| Compound | Symmetry | Case | Theory | Remark | Result | lab value |
|---|---|---|---|---|---|---|
| SrSnS2F | P4/nmm | neutral Sr vacancy, 40-atom cell | r2SCAN+SOC | doubtful | density of electronic states g(E) within roughly 0.4 eV on either side of the Fermi level 0.254 states/eV per atom | - |
| orthorhombic CoSe$_2$ | Pnnm | (010) surface, slab thickness = 11.4 Å | DFT (LDA) | - | density of electronic states g(E) within roughly 0.2 eV on either side of the Fermi level 0.475 states/eV per atom | - |
| tetragonal BeZnGe$_2$As$_4$ | I$\bar{4}$2m | (100) surface, slab thickness = 13.8 Å | optPBE-vdW | - | computed band gap E$_g$ 0.00 eV | - |
| tetragonal IrPt$_2$Al$_3$ | I4/mmm | neutral Al vacancy defect (next to 4 Al, 2 Ir and 6 Pt), 24-atom host supercell, chemical potentials taken from the elemental phases | DFT-PBEsol | - | formation energy E$_f$ 1.68 eV | - |
| tetragonal Mg$_3$RhCu$_2$ | P4/mmm | - | DFT-r2SCAN | - | atomic volume 15.0 A^3/atom | - |
| tetragonal USb$_2$ | P4/nmm | Si incorporated on the Sb sublattice (5-fold site), substituted fraction x = 1/16 | PET-OMat-S (machine-learned potential) | - | substitution energy 1.11 eV | - |
| cubic ScNi$_4$Cd | F$\bar{4}$3m | Co incorporated on the Ni sublattice, substituted fraction x = 1/16 | DFT-r2SCAN | - | substitution energy 0.49 eV | - |
| γ-Ba$_4$Ta$_2$O$_9$ | P6$_3$/m | Cd incorporated on the Ta sublattice, substituted fraction x = 1/4 | BEEF-vdW | - | substitution energy 11.85 eV | - |
| MgCuP | P63mc | (10-10) surface, 10.2 Å film | DFT-r2SCAN | - | ⟨d$_{NN}$⟩ 2.388 Å; vertical distance between the film's topmost and bottommost nuclei 8.886 Å; smallest interatomic separation 2.195 Å | - |
| trigonal Li$_2$ZrF$_6$ | - | (11$\bar{2}$0) surface, slab thickness = 10.0 Å | DFT-r2SCAN | - | EA 2.17 eV | - |
| hexagonal LaNiCu$_2$ | P6$_3$/mmc | Y incorporated on the La sublattice, 25% Y doping | DFT-PBEsol | - | density of electronic states g(E) within roughly 0.4 eV on either side of the Fermi level 0.695 states/eV per atom | - |
| rhombohedral RuPtAl$_4$ | R$\bar{3}$m | Si incorporated on the Al sublattice (4-fold site), substituted fraction x = 1/16 | DFT (LDA) | doubtful: it includes the strain energy of another functional's geometry | substitution energy 0.09 eV | - |
| trigonal HfZr$_2$TaN$_4$ | P3m1 | neutral Ta vacancy defect, 32-atom host supercell, chemical potentials taken from the elemental phases | MS-B86bl | doubtful: it includes the strain energy of another functional's geometry | formation energy E$_f$ 2.40 eV | - |
| O1-NiO2 | P-3m1 | Be substituting for Ni, 1 in 9 | r2SCAN+D3(BJ) | - | total spin moment per cell 2 μB; maximum atom-resolved spin moment 0.290 μB | - |
| monoclinic Ta$_{10}$CoIr | C2/m | - | DFT (LDA) | - | magnetic moment 0.03 μ_B/atom | - |
| monoclinic Ba$_2$SrReO$_6$ | C2/m | neutral Ba vacancy defect, cell size N$_{atoms}$ = 30 | DFT-HSE06 | - | density of electronic states g(E) within roughly 0.4 eV on either side of the Fermi level 0.306 states/eV per atom | - |
| hexagonal Y$_7$Pt$_3$ | P6$_3$mc | neutral interstitial H atom, 40-atom supercell, Pt-rich conditions | DFT-PBEsol | doubtful: the cells may differ in a second way, such as a distortion that only some of them made, so their differences needn't come from the stated change | formation energy E$_f$ -1.11 eV | - |
| Ba2NiF6 | P-3m1 | - | r2SCAN+rVV10 | - | enthalpy of formation -3.62 eV per atom | - |
| monoclinic LaAlO$_3$ | P2$_1$/m | - | DFT-HSE06 | - | unit-cell parameter a 5.630 Å; cell parameter along the b axis 3.906 Å; c-axis length 6.803 Å; volumetric mass density 5.067 g/cm3; ⟨d$_{NN}$⟩ 1.903 Å; mean nearest-neighbour (NN) distance of lanthanum for a coordination number of 7 2.501 Å | LaAlO3 (pseudocubic perovskite, R-3c): density 6.51 g/cm³ (single crystal, 298 K) |
| monoclinic Sr$_2$Ca$_3$Zn$_2$ | C2/m | - | DFT-HSE06 | - | computed band gap E$_g$ 0.00 eV | - |
| Sc4PdZnGa2 | - | (11-20) surface slab, about 9 Å thick ({110} on the underlying cubic axes), with Sn for the outermost Ga | DFT-r2SCAN | - | density of electronic states g(E) within roughly 0.2 eV on either side of the Fermi level 0.675 states/eV per atom | - |
| rock-salt KBr | - | (001) surface, slab thickness = 19.7 Å | DFT-HSE06 | - | EA 1.30 eV | KBr (Fm-3m): electron affinity 0.5 eV (single crystal, from Ag vacuum threshold minus Ag contact barrier, internal photoemission threshold) |
| orthorhombic Ba$_3$SrNi$_2$H$_8$ | Amm2 | - | vdW-DF3-opt2 | - | atomic volume 16.0 A^3/atom | - |
| Y3RhPd2Sn3 | P-62m | - | DFT-HSE06 | - | computed band gap E$_g$ 0.00 eV | - |
| monoclinic Cu$_2$HgSnS$_2$Te$_2$ | C2 | neutral Cu self-interstitial, cell size N$_{atoms}$ = 32 | DFT-r2SCAN | doubtful: the average over energy may be far from the value at the Fermi level itself, and can even change the other way | density of electronic states g(E) within roughly 0.4 eV on either side of the Fermi level 0.148 states/eV per atom | - |
| Ag2ClBr | Fmm2 | (100) surface, 5.6 Å film | DFT-HSE06 | - | computed band gap E$_g$ 3.24 eV | - |
| rhombohedral Ti$_3$InS$_6$ | R$\bar{3}$ | Al incorporated on the In sublattice, substituted fraction x = 1/4 | DFT-r2SCAN | - | density of electronic states g(E) within roughly 0.4 eV on either side of the Fermi level 0.593 states/eV per atom | - |
| monoclinic PdNi$_2$Ge$_2$ | Pm | - | PET-OMat-S (machine-learned potential) | - | G$_{VRH}$ 39.96 GPa; isotropic Young's modulus in the Voigt–Reuss–Hill (VRH) scheme 109.8 GPa; Poisson's ratio (Hill) 0.374; polycrystalline longitudinal elastic wave velocity v$_l$ 4.717 km s⁻¹; polycrystalline transverse sound velocity 2.118 km s⁻¹; θ$_D$ from the mean sound velocity 296.8 K | - |
| Cd7HgSe7Te | P3m1 | neutral H interstitial, 48-atom cell, from the pure elements | DFT-r2SCAN | doubtful | formation energy E$_f$ 1.87 eV | - |
| tetragonal Cu$_2$Bi$_2$HfO$_4$Se$_2$ | I4/mmm | - | SevenNet-l3i5 (machine-learned potential) | - | atomic volume 15.5 A^3/atom | - |
| Ta3Nb4N7 | P3m1 | - | DFT-HSE06 | - | computed HOMO-LUMO gap 0.000 eV | - |
| FePtNi | - | film with its surfaces parallel to the (100) planes, around 8 Å in thickness, indices relative to the ordered structure's axes, outermost Fe exchanged for Mn | DFT-r2SCAN | - | density of electronic states g(E) within roughly 0.2 eV on either side of the Fermi level 0.625 states/eV per atom; near-E$_F$ spin polarization -47.79 %; maximum atom-resolved spin moment 3.997 μB | - |